PBE+D3(BJ) gives W2O3Se3 (Cmm2) (at 0.5 GPa) an a of 7.079 Å, a unit cell dimension b of 9.532 Å, a c of 5.788 Å, a D<sub>calc</sub> of 5.549 g/cm3, a nearest-neighbor distance averaged over all atoms of 2.037 Å and a shortest O–X distance (X in the first shell) of 1.712 Å. r²SCAN+rVV10 predicts that monoclinic V<sub>2</sub>TaNbO<sub>8</sub> (Pm) (spin-restricted) has a density of states within about 0.4 eV of the Fermi energy of 0.698 states/eV per atom. LDA gives trigonal PbZnSe<sub>2</sub> (P3m1) (remark: without LO-TO splitting) a highest-frequency Γ mode without LO–TO splitting of 228 cm⁻¹. PBEsol gives TiMoN2 (Pmm2) (-1% biaxial strain in the (100) plane) (remark: doubtful) a density of states within about 0.2 eV of the Fermi energy of 0.070 states/eV per atom.